DFT results

Task: estimate the PET-OMAD-S (machine-learned potential) result for Cs₂AgRhH₆ [P-3m1].
Answer: bulk modulus 22 GPa

Q: What does PET-OMAD-S (machine-learned potential) give for ordered Cd₀.₂₅Hg₀.₇₅Se₀.₇₅Te₀.₂₅ [Cm]?
A: The bulk modulus is 46 GPa.

Q: What does GGA-PBEsol give for Y₂InSbO₇ [Ama2]?
A: The bulk modulus is 163 GPa.

Task: estimate the GGA-PBEsol result for WTiGeSi3 [P4/mmm].
Answer: bulk modulus 177 GPa